We ran vdW-DF3-opt2 on Cs6Pt7Ge7 [P-6] and found that its V/N is 30.6 Å^3/atom.